Simulation summary

Formula  Functional  κ_Eck at 100 °C for the highest-lying TS  κ_Eck at 200 °C for the highest-lying TS  κ_Eck at 300 °C for the highest-lying TS  κ_Eck at 400 °C for the highest-lying TS
gas-phase formation of CuH and SiH3SiH2Cl from CuCl and Si2H6 via ligand exchange  ωB97M-V//ωB97X-D3(BJ)  1  1  1  1